First-principles data

## freestanding HfO₂ membrane with (010) faces and 6 cation layers, derived from the polar oIII polymorph (Pca2_1), polar axis c, with 2 HF taken up on each face per 26 Å² cell
HSE06 on r²SCAN+rVV10 geometries results
remark: not checked against measurements; sensitive to the arrangement of H; the k-mesh can miss a band edge
energy from the valence band maximum to the vacuum level (average of both surfaces): 8.77 eV
electron affinity averaged over both surfaces: 2.53 eV
calculated VBM–CBM gap (counting any surface states): 6.2 eV